Calculated properties

formula, theory, remark, result
cyclo[CH2CH2CH2CH2CH] on Ni-terminated δ-Ni2Si(100) (axes b < a < c), RPBE//rev-vdW-DF2, the same calculation in rev-vdW-DF2 missed its lab check, "formation energy (reference species: CH4(g), H2(g)) 4.97 eV"
Ir(211) with adsorbed BOC(CF3)(CHC(CF3)(O)), rev-vdW-DF2, this method missed its lab check, "formation energy, gas references BH3, H2O, CH4, HF and H2 5.11 eV"